Calculated properties

crystal & case & method & remark & result \\
\hline
(101) surface of α-cristobalite SiO$_{2}$ with 4.9 Q³ silanols/nm² & band of the Si-O stretch of OH bonded to Hf and Si (one mode per cell) at the reacting site after the step Hf-O-H* + ZnEt2 → Hf-O-ZnEt* + C2H6 (earlier: HfCl4 binds at O-H and loses Cl as HCl, then H2O replaces the grafted group's Cl with OH, releasing HCl (three times)), 1.6 nm² supercell & DFT (PBEsol) & not checked against measurements; another conformer than in r2SCAN+rVV10; the product may have lower forms; rough, from few k-points & infrared intensity (per cell, summed over both in-plane directions) 170 km/mol \\
pristine Si(001)(2×1) & band of the antisymmetric N-H stretch of NH2 bonded to Si (one mode per cell) at the reacting site after the step NH3(g) → NH2* + H* (at the two atoms of one dimer (bare Si and bare Si)), 2.4 nm² supercell & r2SCAN+rVV10 & not checked against measurements; the product may have lower forms & infrared intensity (per cell, field normal to the surface) 0.0 km/mol \\